theta-aluminium oxide, oxygen-site vacancy adjacent to a substitutional silicon impurity at the aluminum site (V_O–Si_Al), charge 0, spin 1/2, on the Al site with 4 O at a mean 1.77 Å and the O site with 3 Al at a mean 1.79 Å, about C1 symmetry, nucleus: O with 3 Al at 1.75 to 1.88 Å, 1.87 Å from the atom with the most spin; DD-PBE0 on HSE06 geometries; isotropic ¹⁷O hyperfine coupling a: -46.1 MHz; axial ¹⁷O hyperfine coupling b (A∥ = a + 2b): -6.94 MHz; quadrupole coupling eQVzz/h of ¹⁷O: 2.73 MHz; net spin on the atom (in its Voronoi cell): 0.054 electrons
Rh adatom on W(100); r²SCAN+rVV10 (remark: the slab's magnetism may be an artefact); distance to the nearest W atom (at its lowest site): 2.58 Å; height above the clean surface's outermost atom (at its lowest site): 1.25 Å; Bader charge (at its lowest site): -0.92 e; magnitude of its Hirshfeld spin moment (at its lowest site): 0.00 μB
bare (10-10) surface of GaN, ordered monolayer of the thiol C12H23F3S (R-SH → RS* + H*, R = 12,12,12-trifluorododecyl, H* on a surface anion); r²SCAN+rVV10 on rev-vdW-DF2 geometries (remark: not checked against measurements; a small difference, which magnifies errors); reaction energy per added molecule (on going from 2.43 to 3.04 per nm², negative if favourable): -4.3 eV; reaction energy per added molecule (on going from 3.04 to 4.06 per nm², negative if favourable): -3.8 eV
hydrogen at the Σ13 (510) symmetric tilt boundary about the [001] axis in fcc copper, interstitial solute, N/A = 1.02 nm⁻²; r2SCAN; shortest H-Cu distance: 1.76 Å; Bader charge of the H solute: -0.29 e; expansion normal to the boundary, relative to the clean one: 0.02 Å
oxygen interstitial defect in amorphous In-Ga-Zn oxide of metal composition In:Ga:Zn = 3:1:2, site hosting a peroxo group at defect charge 0, one O neighboring Zn at 1.93 Å and In at 2.44 Å, its partner three In at 2.27, 2.31 and 2.32 Å, Fermi level at the bottom of the conduction band, with respect to 1/2 O2; HISS (remark: a learned potential made the glass; not checked against measurements, and a related check on crystals missed; one site in one model); formation energy (charge 0): 1.17 eV
I loss from AlI3* to give AlI2* and I* on the Al-terminated (110) facet of Al3Ti already carrying 15.0 F adatoms per nm², in-plane cell area 1.4 nm²; RPBE//rev-vdW-DF2 (remark: the layer has a lower arrangement that the search missed; the surface itself rearranges; the layer rearranges into a higher form than its reference, and a lower one may exist; may include a further rebuilding of the surface; only an estimate, as no saddle converged; it binds differently on the clean surface); energy of the transition state less that on the clean surface, both relative to the gas: 2.70 eV
Ge–O bond breaking by HF(aq) in the oxide of SiGe modeled as a Ge(OH)3-OSiH3 cluster, 1 explicit waters beyond the reactants, c(etchant) = 1 mol/L, associative; r²SCAN-D4/SMD//B3LYP-D4 (remark: this method missed its lab check; a structure keeps a stray imaginary mode); Gibbs energy of the first intermediate relative to the separated reactants (adduct, 25 °C): 0.0 kJ/mol
near-interface Al vacancy in Al2O3/Al0.25Ga0.75N(0001), 3.4 Å into the Al0.25Ga0.75N from interface 1, the Ga face, (0001), of Al0.25Ga0.75N against Al2O3, at a site bonded to 4 N, Fermi level at the VBM of Al0.25Ga0.75N, against fcc Al; r2SCAN (remark: one site in one model; a broken-symmetry spin state; not checked against measurements); formation energy (charge +1): 9.07 eV
bare θ-TaN(0001), ending in Ta, ordered monolayer of the carboxylic acid C13H26O2 (R-COOH → RCOO* + ½ H2, R = dodecyl), 2-molecule cell, 3.84 molecules/nm²; r²SCAN+rVV10 on rev-vdW-DF2 geometries (remark: this kind of calculation missed its lab check; such changes were mostly too negative; a carboxylate has bent over, and binds through its carbon too); change in work function on coating: -2.57 eV
hexagonal lanthanum(III) oxide in #164, substitutional cobalt impurity at the lanthanum site (Co_La), charge +1, spin 5/2, about C3v symmetry, nucleus: La with 7 O at 2.32 to 2.72 Å, 3.35 Å from the atom with the most spin, mean of 3 alike; PBEsol on HSE06 geometries; net spin on the atom (in its Voronoi cell): 0.006 electrons
Pt on Si's site with added H near the interface of SiO2 on Si(001) (model 3), 3.4 Å into the Si from interface 1; TASK (remark: one site in one model; one charge is only metastable; not checked against measurements); transition level above valence band of Si (-1/-2): 1.19 eV
Si–H-terminated 4H-SiC(0001) (one H on each outermost Si), recoil ejection of SiH from the surface, kick 25° from the outward normal at a random open azimuth to the group SiH as a whole, which has 3 Si-C bonds to the surface and whose Si lies 1.49 Å below the highest atom, 0.98 nm² cell at 0 K; r2SCAN (remark: not checked against measurements); frozen-atom removal energy (to take neutral SiH far away with every atom frozen): 10.27 eV
Rh(MeCp)(chd) adsorbed on Rh(211) precovered with 7.9 NH per nm², 1.78 nm² cell, chd: 1,3-cyclohexadiene; RPBE//rev-vdW-DF2 (remark: the same calculation in rev-vdW-DF2 missed its lab check on clean surfaces); adsorption energy (negative if bound): 0.38 eV
extra La atom in ordinary-density amorphous SiO2 built by bond switching, q = +1, midgap Fermi level, mean over the most stable site in each supercell; r²SCAN+rVV10 on r²SCAN geometries (remark: not checked against measurements; the glass is a bond-switching model); solution energy (against bulk La): -1.66 eV; solution energy (against a free La atom): -5.88 eV
beta-silicon nitride in #176, substitutional iron impurity at the silicon site (Fe_Si), ground-state structure at each charge state q; DD-r²SCAN (remark: the spin is unsure; the supercell may bias an open shell's anisotropy; not checked against measurements); lowest principal value of the elastic dipole (positive if it expands the crystal) (charge 0): 11.1 eV; middle principal value of the elastic dipole (positive if it expands the crystal) (charge 0): 11.2 eV; highest principal value of the elastic dipole (positive if it expands the crystal) (charge 0): 16.6 eV
Mg diffusion along the coincidence interface of Ru(0001) with Ti-terminated TiN(111), matched at 16:13 surface cells, rotated by 13.9°, TiN strained by 0.3% and 0.3%; r2SCAN (remark: this method missed its lab check; an idealized interface); segregation energy from its most stable site in bulk Ru (negative if bound): -0.35 eV
rock salt Al0.67Sc0.33N with Mg on 4.17% of the cation sites and Si on 4.17% of the cation sites, stress-free, one quasi-random Al28Sc16Si2Mg2N48 cell; r²SCAN+rVV10 (remark: this method missed its lab check); energy relative to the wurtzite phase: 111.9 meV per formula unit
Br-modified Ge(100) (4.7 Br atoms/nm² added to the clean p(2×2) buckled-dimer surface), recoil ejection of Br from the surface, 3.774 eV Br recoil perpendicular to and away from the surface, outermost site, 1 Br–Ge surface bond, cell area 1.28 nm², 0 K, one run; r²SCAN molecular dynamics; kinetic energy of the Br along the normal (at 17.5 fs): 3.03 eV; kinetic energy of the Br along the normal (at 39.27 fs): 1.97 eV; kinetic energy of the Br along the normal (at 66.81 fs): 1.16 eV; kinetic energy of the Br along the normal (at 101.7 fs): 0.72 eV; kinetic energy of the Br along the normal (at 137.7 fs): 0.54 eV
Co(CO)4/Si-terminated CoSi2(111) with an Cl precoverage of 8.1 nm⁻², in-plane cell area 1.12 nm²; optB88-vdW//rev-vdW-DF2 (remark: the same calculation in rev-vdW-DF2 missed its lab check on clean surfaces; the surface itself rearranges); adsorption energy (negative if bound): -0.49 eV
C (carbon) in #227, substitutional sulfur atom adjacent to a substitutional nitrogen atom (S_C–N_C), charge +2, spin 1/2, about C3v symmetry, nucleus: S with 3 C at 1.68 Å and 1 N at 1.98 Å, part of the defect, 1.98 Å from the atom with the most spin; r²SCAN on HSE06 geometries; quadrupole coupling eQVzz/h of ³³S: 20.5 MHz; net spin on the atom (in its Voronoi cell): 0.368 electrons
gaseous Fe(C2Me2)(CO)4⁺, doublet, cation of: (2-butyne)tetracarbonyliron; ωB97X-D3(BJ); lowest Hirshfeld spin population on one carbonyl ligand: 0.01; highest Hirshfeld spin population on one carbonyl ligand: 0.03
Ir self-diffusion along the coincidence interface of Ir(111) with Ti-terminated TiN(111), commensurate 16:13 interface supercell, rotated 13.9°, TiN strained 0.8%/0.8%; r2SCAN (remark: this method missed its lab check; an idealized interface; metastable, as the host can rebuild around the defect); migration barrier of the Ir vacancy (along [-101]): 2.33 eV; migration barrier of the Ir vacancy (along [1-21]): 2.33 eV
hydroxylated monoclinic ZrO2(001), with 7.5 bridging OH per nm², reaction O-Ti(NMe2)3* + H2O → O-Ti(NMe2)2(OH)* + HNMe2 (co-reactant's ligand exchange; following O-H* + Ti(NMe2)4 → O-Ti(NMe2)3* + HNMe2; the grafted Ti is bonded to two O and one OH of the surface), in-plane supercell area of 1.07 nm²; r²SCAN+rVV10 (remark: this method missed its lab check on barriers; a higher saddle may lie on the way; a lower path may exist; the barrier may be largely the molecule's release from another site); activation barrier (from the adsorbed state): 1.74 eV; transition-state energy (relative to the separated reactants): 0.83 eV; reverse barrier (from the adsorbed products): 2.45 eV
bare Ru(0001), band of the skeletal bend at Ru bonded to C and 9 Ru (mixed with the skeletal bend at CH2 bonded to C and three Ru; antisymmetric Ru-C stretch of CH2 bonded to C and three Ru; one mode per cell) at the reacting site after the step ZnEt2 → ZnEt* + Et*, 1.0 nm² cell; PBEsol (remark: not checked against measurements; the product may have lower forms); infrared intensity (per cell, field normal to the surface): 0.0 km/mol